When the (021) surface of C6H4AgN5 (space group P-1, #2) (H-terminated, with AgCNH2 beneath, from the bulk band edges) is calculated with r²SCAN+rVV10, the ionization potential is 5.79 eV.

When the (110) surface of Cu2MgSiTe4 (space group I-42m, #121) (terminated by half a plane of Cu, with Te beneath, from the bulk band edges) is calculated with r²SCAN+rVV10, the ionization potential is 5.24 eV.

When the (210) surface of cubic perovskite KMnF3 (space group Pm-3m) (ending in MnF2 over KF, from the bulk band edges) is calculated with HSE06, the ionization potential is 5.74 eV.

When the (10-11) surface of magnesium nitride (Mg3N2) (space group R-3c, #167) (Mg-terminated, with N, Mg and N beneath, from the bulk band edges) is calculated with r²SCAN, the ionization potential is 4.07 eV.

We ran HSE06 on the (001) surface of double perovskite La2MgPtO6 (terminated by half a plane of La2O2, with 2 O beneath, from the bulk band edges) and found that its ionization potential is 4.49 eV.

We ran HSE06 on the (021) surface of C12H10MgO5S (space group C2/c) (ending in 2 H over half a plane of H2O2 and C2HO, from the bulk band edges) and found that its ionization potential is 6.30 eV.

We ran r²SCAN on the (110) surface of BaSi6ON8 (space group Imm2, #44) (terminated by half a plane of Ba, with N beneath, from the bulk band edges) and found that its ionization potential is 4.94 eV.

We ran HSE06 on the (100) surface of BaTa2O6 (space group Pmma) (ending in half a plane of BaO over O, from the bulk band edges) and found that its ionization potential is 6.44 eV.